DFT results

| Formula | Space group | Case | Theory | Remark | Calculated band gap [eV] |
|---|---|---|---|---|---|
| Ba₃Cu₂Si₄ | C2/m | - | HSE | - | 0.0 |
| Pt2NiAg | R-3m | (11-20) surface, 8.2 Å film | HSE | - | 0.0 |
| BrCl₃GeRb₂ | Fmm2 | - | evGW0@r²SCAN | - | 2.6 |
| AlCoNiPt | R3m | (112̄0) surface, 8.1 Å thick | r²SCAN | - | 0.0 |
| Ag₂GaSc₄Zn | R3̄m | (112̄0) surface, 4.7 Å thick | HSE | - | 0.0 |
| As₄CaMg₅ | P3̄m1 | - | HSE | - | 1.6 |
| AcBiLi₂RbSb | C2/m | - | mBEEF | - | 1.0 |
| C₃Ta₂V₂ | C2/m | - | r²SCAN+SOC | - | 0.0 |
| MgSnSr₂ | Fm3̄m | (110) surface, 17.0 Å thick | HISS | - | 0.0 |
| Br₄Cs₂Mg | I4/mmm | (100) surface, 13.4 Å thick | DFT-LDA | - | 3.4 |
| AsC₂Hf₄Te | P6̄m2 | (112̄0) surface, 5.1 Å thick | HSE12s | - | 0.0 |
| CdMg₂O₄Zn | I4̄2m | (100) surface, 7.1 Å thick | r²SCAN | - | 0.2 |
| Au₅CuSn₄ | - | film, in (110) orientation,, thickness ~12 Å, In replacing the outermost Sn atoms | vdW-DF2 | - | 0.0 |
| AlGaSn₂Te₂ | P2/m | - | TASK | doubtful: so small a gap may close between the k-points | 0.0 |
| KAuCdS2 | P2/c | - | r²SCAN | - | 2.4 |
| Ir₅Ru | P4/mmm | - | r²SCAN+SOC | - | 0.0 |